| Compound | Symmetry | Functional | Average volume per atom [Å³/atom] |
|---|---|---|---|
| rhombohedral In1 La1 Ni2 | #166 | HSE12s+SOC | 19.9 |
| cubic Bi1 Ga4 Sb3 | #215 | DFT-r2SCAN | 29.6 |